Formula, System, Functional, Remark, Result
gas-phase reaction Sc(N(CH3)2)3 → ScH(N(CH3)2)2 + CH3NCH2, -, CCSD(T)//PBE0-D3(BJ), not checked against measurements, ΔH_rxn at 298 K 197.1 kJ/mol
gas-phase reaction Hf(N(CH3)2)3Cp + HOSiH2OSiH2OH → Hf(OSiH2OSiH2OH)(N(CH3)2)3 + CpH, second reactant: a molecular model of a pair of neighbouring silanols; surface modeled: silica, PW6B95-D3(BJ)//ωB97X-D3(BJ), "not checked against measurements; the new group bends back onto the metal, which a surface may not allow; a species has a lower, rearranged form", heat of reaction ΔH at 298 K -31.0 kJ/mol
the gas-phase ligand exchange NbCl5 + BH3 → NbHCl4 + BH2Cl, -, CCSD(T)//ωB97X-D3(BJ), not checked against measurements, heat of reaction ΔH at 298 K 3.3 kJ/mol
the gas-phase reaction CH3CH(CH3)OH → CH3CHOH + CH3, -, r2SCAN+rVV10//PBE0-D3(BJ), not checked against measurements, ΔH_rxn at 298 K 326.1 kJ/mol
gas-phase reaction PtMe2(cod) + H2O → PtMe(OH)(cod) + CH4, "cod: 1,5-cyclooctadiene", CCSD(T)//PBE0-D3(BJ), not checked against measurements, "heat of reaction at 298 K (ΔH, negative if exothermic) -24.5 kJ/mol"
exchange reaction HfCl4(g) + SiH(CH3)3(g) → HfHCl3(g) + SiCl(CH3)3(g), -, PBE0-D3(BJ)//ωB97X-D3(BJ), not checked against measurements, heat of reaction ΔH at 298 K 84.5 kJ/mol
gas-phase reaction HfCl4 → HfCl3 + Cl, -, optB88-vdW//PBE0-D3(BJ), not checked against measurements, ΔH_rxn at 298 K 499.8 kJ/mol
the gas-phase reaction AlFI2 → AlF + I2, -, ωB97M(2)//PBE0-D3(BJ), not checked against measurements, ΔH_rxn at 298 K 322.8 kJ/mol
gas-phase reaction SiH3OCH3 → SiHOCH3 + H2, -, r2SCAN+rVV10//PBE0-D3(BJ), not checked against measurements, ΔH_rxn at 298 K 191.9 kJ/mol
gas-phase ligand exchange Ni(CH2CHCH2)Cp + SiH2Cl2 → NiCpCl + SiH2ClCH2CHCH2, -, PW6B95-D3(BJ)//ωB97X-D3(BJ), not checked against measurements, heat of reaction ΔH at 298 K 10.7 kJ/mol
the gas-phase reaction Si(CH3)2(N(CH3)2)2 + C6H5OH → Si(CH3)2(OC6H5)(N(CH3)2) + HN(CH3)2, "second reactant: a molecular model of a phenolic hydroxyl; surface modeled: an oxidised carbon mask, or a resist", PBE0-D3(BJ)//ωB97X-D3(BJ), not checked against measurements, heat of reaction ΔH at 298 K -46.6 kJ/mol
gas-phase reaction InCl2(NiPr2) → InCl2(NHiPr) + propene, -, ωB97M-V//PBE0-D3(BJ), not checked against measurements, "heat of reaction at 298 K (ΔH, negative if exothermic) 71.2 kJ/mol; reaction Gibbs energy, Δ_rG, at T = 298 K and p = 1 bar 15 kJ/mol; reaction Gibbs energy, Δ_rG, at T = 500 K and p = 1 bar -25 kJ/mol; reaction Gibbs energy, Δ_rG, at T = 700 K and p = 1 bar -64 kJ/mol"
the gas-phase reaction AlH2(N(CH3)2) → AlH(N(CH3)2) + H, -, optB88-vdW//PBE0-D3(BJ), not checked against measurements, ΔH_rxn at 298 K 350.4 kJ/mol
homogeneous gas-phase protolytic reaction between TiI4 and CH3OH producing Ti(CH3O)I3 and HI, -, PBE0-D3(BJ)//ωB97X-D3(BJ), the same calculation in ωB97M-V missed its lab check on transition metals' reaction enthalpies, heat of reaction ΔH at 298 K -22.8 kJ/mol
homogeneous gas-phase protolytic reaction between NbI5 and HCl producing NbClI4 and HI, -, PW6B95-D3(BJ)//ωB97X-D3(BJ), the same calculation in ωB97M-V missed its lab check on transition metals' reaction enthalpies, heat of reaction ΔH at 298 K -3.3 kJ/mol
gas-phase reaction AlH2(Me-amd) → AlH(Me-amd) + H, "Me-amd: N,N'-dimethylacetamidinate", r2SCAN-D4//PBE0-D3(BJ), not checked against measurements, ΔH_rxn at 298 K 347.6 kJ/mol